DFT results

At the HSE level, O3 Sr1 [Aea2] (on the lattice of CaO3) shows a calculated band gap of 4.61 eV. At the HSE level, titanium orthosilicate [P2/c] shows a calculated band gap of 3.94 eV. According to TASK, Al1 Se3 Te1 Tl1 Zn1 [P1] has a calculated band gap of 1.21 eV. At the GGA-PBEsol level, aluminum niobate [F-43m] shows a calculated band gap of 5.03 eV.